1. ErNi2B2 [C2/c]: r2SCAN hyperbolic bandwidth 0.00 eV, average interband ε₂ between 800 and 2500 nm 33
2. CaIr2Ga2 [P4/nmm]: r2SCAN hyperbolic bandwidth 0.00 eV, average interband ε₂ between 800 and 2500 nm 37